Computed values

the aqueous cleavage of the Si-N bond of Si(NHSiH3)(OH)2-NHSiH3 (a cluster model of silicon nitride) by HF with H3O⁺ (3 further explicit waters, etchant at 1 mol/L, its parts already together, associative path) was studied in PBE0-D3(BJ)/SMD//B3LYP-D4 (remark: this method missed its lab check; rough, as its top isn't a saddle; ωB97M-V's Si-N barriers are far below those from measured etch rates), where its Gibbs energy barrier at 25 °C (largest rise from the reactants or any minimum reached first) equals 34.0 kJ/mol and its log10 of the Eyring rate per bond in s⁻¹ (25 °C, 1 mol/L of preassociated etchant) equals 6.8. the aqueous Si(OH)3-OSi(OH)3 + H2F3⁻ reaction (Si–O cleavage, SiO2 cluster model) (1 M etchant, 3 more waters treated explicitly, associative channel) was studied in r2SCAN-D4/SMD//B3LYP-D4 (remark: this method missed its lab check), where its Gibbs energy barrier at 25 °C (largest rise from the reactants or any minimum reached first) equals 40.8 kJ/mol and its log10 of the Eyring rate per bond in s⁻¹ (25 °C, 1 mol/L of etchant) equals 5.6. Within ωB97M-V/C-PCM//B3LYP-D4, the aqueous cleavage of the Si-N bond of Si(NHSiH3)3-NH2 (a cluster model of silicon nitride) by HO2⁻ (keeping its O-O bond) (plus 3 explicit H2O, etchant conc. 1 M, proceeding associatively on a path other than the lowest found) (remark: this method missed its lab check; ωB97M-V's Si-N barriers are far below those from measured etch rates) is found to have a Gibbs energy barrier at 25 °C (largest rise from the reactants or any minimum reached first) of 55.7 kJ/mol. Within PBE0-D3(BJ)/SMD//B3LYP-D4, the aqueous cleavage of the P-O bond of PO(OH)2-OSi(OH)3 (a cluster model of phosphosilicate glass) by water (helped by H3PO4) (plus 3 explicit H2O, etchant conc. 1 M, proceeding associatively on a path other than the lowest found) (remark: this method missed its lab check) is found to have a Gibbs energy barrier at 25 °C (largest rise from the reactants or any minimum reached first) of 118.9 kJ/mol. Ge–Si bond oxidation by peracetic acid in water (Ge(GeH3)2(OH)–SiH3 cluster model of SiGe) (microsolvated by 3 additional H2O, c(etchant) = 1 mol/L, oxidation in multiple steps) was studied in PBE0-D3(BJ)/SMD//B3LYP-D4 (remark: this method missed its lab check; the vibrations don't confirm a saddle; ωB97M-V's barriers for Ge and SiGe are far above those from measured etch rates), where its Gibbs energy barrier at 25 °C (largest rise from the reactants or any minimum reached first) equals 71.4 kJ/mol and its log10 of the Eyring rate per bond in s⁻¹ (25 °C, 1 mol/L of etchant) equals 0.3. Within ωB97M-V/C-PCM//B3LYP-D4, the wet-etch step in which liquid water breaks the Si-C bond of Si(OH)3-CH2SiH3 (cluster model for SiC or SiCO) (neat H₂O, 2 added explicit H₂O, associative route other than the lowest-lying one located) (remark: this method missed its lab check) is found to have a Gibbs energy barrier at 25 °C (largest rise from the reactants or any minimum reached first) of 198.4 kJ/mol. the aqueous cleavage of the Si-N bond of Si(NH2)-NH at a corner of the cage Si4(NH)6, whose other corners bear H (a cluster model of silicon nitride) by OH⁻ (3 further explicit waters, etchant at 1 mol/L, associative path) was studied in PBE0-D3(BJ)/SMD//B3LYP-D4 (remark: this method missed its lab check; ωB97M-V's Si-N barriers are far below those from measured etch rates), where its Gibbs energy barrier at 25 °C (largest rise from the reactants or any minimum reached first) equals 54.5 kJ/mol and its log10 of the Eyring rate per bond in s⁻¹ (25 °C, 1 mol/L of etchant) equals 3.3. the aqueous Si(OH)2F-OSi(OH)3 + H2F3⁻ reaction (Si–O cleavage, SiO2 cluster model) (1 M etchant, 3 more waters treated explicitly, associative channel) was studied in LC-ωPBE-D3(BJ)/SMD//B3LYP-D4 (remark: this method missed its lab check), where its Gibbs energy barrier at 25 °C (largest rise from the reactants or any minimum reached first) equals 33.7 kJ/mol and its log10 of the Eyring rate per bond in s⁻¹ (25 °C, 1 mol/L of etchant) equals 6.9.